Computed values

compound & case & method & remark & ET,vert(+2→+1) − EV(In0.5Ga0.5As) [eV] & reorganization energy in the final charge state, q = +2 → +1 [eV] & ET,vert(+1→+2) − EV(In0.5Ga0.5As) [eV] & reorganization energy in the final charge state, q = +1 → +2 [eV] & ΔQ (+2/+1) [amu^½ Å] \\
\hline
As on Ga's site near the interface of Al2O3 on As-terminated In0.5Ga0.5As(001) & 2.2 Å into the In0.5Ga0.5As from interface 2, the lower As-terminated (001) face of In0.5Ga0.5As against Al2O3, at a site bonded to 4 As & HSE06 hybrid DFT & one site in one model; includes a wider rearrangement of the stack; this method missed its lab check; includes rebonding & 0.66 & 0.46 & -0.21 & 0.40 & 17.2 \\